DFT results

Calculations on a vacancy on the N sublattice of AlN (aluminium nitride) (charge +3, no free-carrier scattering, 1e20 defects/cm³, averaged over directions) with r2SCAN + T-matrix and Boltzmann transport (remark: this method missed its lab check on dopants that give free carriers; the defect's scattering is probably a little low; a lower structure may have been missed; this charge state may not be the stable one) yield a lattice thermal conductivity at 200 K of 208 W/(m K), a lattice thermal conductivity at 400 K of 110 W/(m K) and a lattice thermal conductivity at 600 K of 78.3 W/(m K). With DFT (r2SCAN), we obtain for Mg impurity at the fcc Cu Σ9[1-10](111)/(-1-15) asymmetric tilt grain boundary (substituting on the most open Cu site, one solute atom per 1.00 nm²) (remark: this method missed its lab check) a segregation energy from a substitutional site in bulk Cu (negative if bound) of -0.47 eV. With hybrid DFT (HSE06), we obtain for a pair made of an O vacancy defect and a Zr vacancy defect (VO–VZr) in monoclinic zirconium oxide (charge -3, spin 1/2, on the O site with 3 Zr at a mean 2.09 Å, about C1 symmetry, nucleus: Zr with 6 O at 2.04 to 2.26 Å, with the most spin) (remark: not checked against measurements) a quadrupole coupling eQVzz/h of ⁹¹Zr of -48.7 MHz and a field-gradient asymmetry η of 0.58. With DFT (r2SCAN), we obtain for SnO2 (P42/mnm) doped on the Sn site at an atomic ratio Nb/(Nb+Sn) of 4.17% (1.1×10²¹ cm⁻³) (periodic array of neutral dopants, at the undoped r2SCAN lattice, no spin-orbit coupling) (remark: not checked against measurements; dopant states pin the Fermi level, so the carrier count is an estimate) a Fermi level above the conduction band edge (undoped host with as many electrons in rigid bands) of 0.664 eV and a density of states at the Fermi level (undoped host with as many electrons in rigid bands) of 8.9e+20 per eV per cm³. With HISS, we obtain for O vacancy in the vicinity of the a-InGaZnO4/a-SiO2 interface (model no. 2) (5.4 Å into the amorphous SiO2 from interface 1, total charge 0, reaction: Si-Si + HF → Si-F + H-Si) (remark: one path at one site in one model; not checked against measurements) a forward barrier of 2.25 eV, a reverse barrier of 3.14 eV and a reaction energy (final less initial state) of -0.89 eV. With ωB97M-V without VV10//ωB97X-D3(BJ), we obtain for gaseous IrO2F2 (name: difluorodioxoiridium) (remark: not checked against measurements) a mean static electronic polarizability of 6.76 Å³. Calculations on the tetragonal polymorph of ZrO2 (P42/nmc) with 6.25% of its cation sites taken by Lu and 6.25% by Nb (stress-free, one quasi-random Zr28Lu2Nb2O64 cell) with HSE06 on r2SCAN+rVV10 geometries (remark: not checked against measurements) yield a theoretical band gap (counting any defect levels) of 4.81 eV. With r2SCAN+rVV10, we obtain for fluorine adatom on a free-standing trigonal-prismatic (2H) WS2 monolayer (remark: such values missed their lab check) a transition level above valence band (+1/0) of 0.39 eV, a transition level below conduction band (+1/0) of 1.59 eV, a transition level relative to the vacuum level (+1/0) of -5.57 eV, a transition level above valence band (0/-1) of 1.05 eV, a transition level below conduction band (0/-1) of 0.92 eV and a transition level relative to the vacuum level (0/-1) of -4.90 eV. With DFT (r2SCAN), we obtain for interstitial Ru in organosilicate glass (SiCOH) with a CH3/Si ratio of 2/3 (charge 0, mean over cells) (remark: not checked against measurements; the glass is a bond-switching model; a saddle is unconfirmed; a lower path may be missing; an electronic state is unsure) a barrier to migrate 10 Å from its lowest site of 3.39 eV. With DFT (PBEsol), we obtain for the band of the antisymmetric C-H stretch of CH3 bonded to N (the 3rd highest in wavenumber of 3 such; 2 modes per cell) at the reacting site after the step O-H* + Mo(NtBu)2(NMe2)2 → O-Mo(NtBu)2(NMe2)* + HNMe2 on α-cristobalite SiO2(101) with 4.9 single silanols per nm² (1.6 nm² cell) (remark: such values missed their lab check in r2SCAN+rVV10; the product may have lower forms) a harmonic wavenumber (intensity-weighted mean) of 2954 cm-1. With scalar-relativistic LDA, we obtain for an isolated pair of neutral Al and Ge atoms (lowest electronic state found, relative to the separate atoms) (remark: not checked against measurements) an interaction energy (1.1 Å apart) of 42.21 eV, an interaction energy (1.2 Å apart) of 28.25 eV, an interaction energy (1.3 Å apart) of 18.71 eV, an interaction energy (1.4 Å apart) of 12.02 eV, an interaction energy (1.5 Å apart) of 7.262 eV and an interaction energy (1.6 Å apart) of 3.894 eV. With r2SCAN ΔSCF on r2SCAN+rVV10 geometries, we obtain for a surface Mo atom (bonded to O and 10 Mo, and to F of the adsorbate; 1.1 Å below the adsorbate-free surface's top heavy atom) beside intact adsorbed SiF4 on Mo(110) with half a monolayer of O adsorbed at three-fold hollows in a (2×1) pattern (coverage 0.89 per nm²) (remark: its lab check passed, but had no case like this; partly dissociated, with a bond stretched by over 18%; at best metastable, as a reacted form is lower) a core-level Mo 3d5/2 binding energy (from the Fermi level, calibrated to one measured line) of 228.20 eV, a core-level Mo 3d5/2 binding-energy shift (relative to the substrate's own line) of 0.31 eV, an initial-state part of the Mo 3d5/2 shift (relative to the substrate's own line) of 0.46 eV and a final-state (screening) part of the Mo 3d5/2 shift (relative to the substrate's own line) of -0.15 eV. Calculations on tetragonal Hf0.5Zr0.5O2:Ti (P42/nmc, Ti at 12.5% of cations) (stress-free, one quasi-random Hf14Zr14Ti4O64 cell) with DFT (PBEsol) (remark: the same calculation in r2SCAN+rVV10 missed its lab check; the tetragonal cell is distorted, and is tetragonal only on average) yield a mean static permittivity (at fixed strain) of 53.5, a lowest principal static permittivity (at fixed strain) of 20.7, a middle principal static permittivity (at fixed strain) of 51.3 and a highest principal static permittivity (at fixed strain) of 88.4. Calculations on the gas-phase reaction B(OMe)3 + HF → BF(OMe)2 + MeOH with PBE0-D3(BJ) (remark: not checked against measurements; the barrier from the reactants' complex may be much higher) yield an activation enthalpy at 298 K (one step, from separated reactants) of 65.3 kJ/mol and an activation entropy at 298 K and 1 bar (one step, from separated reactants) of -138 J/(mol K). Calculations on aqueous [Hf(HPO4)(OH)4(H2O)]²⁻ (octahedral, singlet, ligand bound by 1 phosphoryl O, protonated at phosphoryl O; ligand, in any protonation state: phosphate) with ωB97M-V/SMD//B3LYP-D4 with 12 explicit outer waters yield a total intrinsic atomic orbital charge on the outer waters of -0.51 e. With PBEsol on r2SCAN geometries, we obtain for Ti replacing Si (TiSi) in CoSi2 (cobalt disilicide) (Fm-3m) (rich limits set by the pure elements or spontaneous vacancies, ignoring other compounds) (remark: not checked against measurements) a solution energy (Co-rich, Ti from bulk Ti) of -0.84 eV and a solution energy (Si-rich, Ti from bulk Ti) of 0.03 eV. With r2SCAN-D4//ωB97X-D3(BJ), we obtain for gaseous ReOF (name: fluorooxorhenium) (remark: the singlet is spin-contaminated, so the true gap is probably about twice this) an electronic energy of the singlet relative to the triplet of 0.36 eV. Calculations on an F atom (bonded to Zn of the surface) of intact adsorbed ClF3 on clean surface of InGaZnO4 in the amorphous phase (coverage 0.86 per nm²) with r2SCAN ΔSCF on r2SCAN+rVV10 geometries (remark: its lab check passed, but had no case like this; one small patch, and a learned potential made the glass; partly dissociated, with a bond stretched by over 18%; at best metastable, as a reacted form is lower) yield a core-level F 1s binding energy (from the vacuum level of the adsorbate-free surface, calibrated to one measured line) of 689.76 eV. With B2GP-PLYP-D3(BJ)//ωB97X-D3(BJ), we obtain for the gas-phase dissociative electron attachment e⁻ + Et2S → CH3CH2SCH2⁻ + CH3 (parent molecule: diethyl sulfide) (remark: not checked against measurements) a thermochemical threshold energy at 0 K of 2.83 eV. With RPBE, we obtain for an Pt adatom on Pt(110) (remark: the same calculation in r2SCAN+rVV10 missed its lab check on barriers) a hopping diffusion barrier in the easiest direction of 0.925 eV, a hopping diffusion barrier in the second easiest direction of 1.379 eV and a barrier for exchange with a surface atom of 0.744 eV. With DFT (r2SCAN), we obtain for Cu diffusing interstitially in Si (elemental silicon) (path: the lowest for long-range travel, charge +1) (remark: this method missed its lab check) an isotropic principal value of the saddle's elastic dipole less the ground state's orientation average (positive if it expands the crystal) of 2.3 eV. With CCSD(T)//ωB97X-D3(BJ), we obtain for dissociative electron ionisation of an isolated SiH2F2 molecule giving neutral SiHF2, H⁺ and 2 outgoing electrons (remark: not checked against measurements) a thermochemical threshold energy at 0 K of 17.72 eV. Calculations on the gas-phase reaction HfCpCl3 + Si(OCH3)(OSiH3)3 → Hf(OSi(OSiH3)3)CpCl2 + CH3Cl (second reactant: a molecular model of a methoxy group; surface modeled: silica) with PBE0-D3(BJ)//ωB97X-D3(BJ) (remark: not checked against measurements) yield a reaction enthalpy at 298 K of -31.0 kJ/mol. Calculations on gaseous SnEt2Cl2 (name: dichlorodiethyltin) with binary-encounter-Bethe (BEB) theory on Hartree-Fock orbitals with an ωB97M-V threshold (remark: not checked against measurements) yield a peak total electron-impact ionization cross section of 20.5 Å² and an electron energy at the peak of the ionization cross section of 70 eV. Calculations on the gas-phase reaction Cu(iPr-amd) → CuH + CH3CH(CH3)NC(CH3)NC(CH3)CH3 (iPr-amd: N,N'-diisopropylacetamidinate) with RPBE//PBE0-D3(BJ) (remark: not checked against measurements) yield a reaction enthalpy at 298 K of 71.9 kJ/mol. Calculations on Ag replacing Si (AgSi) in 4H-carborundum (on the hexagonal site of Si, net spin 2 μB at charge +1 and 3 μB at charge 0) with hybrid DFT (HSE06) yield a mass-weighted displacement ΔQ between the charge states (+1/0) of 0.60 amu^½ Å and a largest displacement of an atom between the charge states (+1/0) of 0.04 Å. Calculations on a free-standing (100) slab of monoclinic (P21/c) HfO2 with 6 cation layers (at +1.5% biaxial strain, bare) with one-shot HSE06 on r2SCAN+rVV10 orbitals and geometries (remark: not checked against measurements) yield a surface energy (mean of both faces, relative to the equally strained crystal) of 1.77 J/m², an energy relative to the bulk monoclinic (P21/c) phase without strain of 534.7 meV per cation and an energy of the equally strained crystal that it was cut from relative to the bulk monoclinic (P21/c) phase without strain of 18.2 meV per cation. With DD-RSH-CAM, we obtain for Co replacing In (CoIn) in ordered In0.125Al0.875N (Cm) (an ordered alloy) (remark: this method missed its lab check) a lowest stable charge of -1 e. With HSE06 on r2SCAN+rVV10 geometries, we obtain for antipolar orthorhombic (Pbca) ZrO2 doped with 6.25 cat.% Gd, charge-compensated by oxygen vacancies on 1.56% of the O sites (clamped to the polar phase's (111) plane at +2% biaxial strain, in its own lowest orientation, one quasi-random Zr30Gd2O63 cell) (remark: not checked against measurements) an energy relative to the polar Pca21 film of 2.4 meV per formula unit. Calculations on a random distribution of Si on the Pd sublattice of Pd2Si (dipalladium silicide) (P-62m) (3.2 per 100 lattice sites, or 5% of the Pd sites, atoms at rest, averaged over directions) with LDA + Kubo-Greenwood on PBEsol geometries (remark: not checked against measurements; part may come from the host's own distortion; a cell changed shape, which a film might not allow) yield a residual resistivity of 114 μΩ cm and a residual resistivity per defect concentration of 36 μΩ cm per % of sites. Calculations on oxygen vacancy in amorphous Ga–Zn–O (Ga:Zn = 1:1) (162-atom sample no. 1) with HSE06 (relaxed in HSE06) + transition-state theory with r2SCAN prefactors (remark: a learned potential made the glass; not checked against measurements) yield an activation energy of the defect's diffusivity (charge +2, 100 to 400 °C) of 1.96 eV and a log10 of the diffusivity's Arrhenius prefactor in cm²/s (charge +2, 100 to 400 °C) of 0.0. Calculations on one Pt atom adsorbed on the bare (0001) surface of α-Al2O3 with r2SCAN+rVV10 (remark: this method missed its lab check on metal adatoms) yield an adsorption energy from the free atom (negative if bound) of -2.445 eV.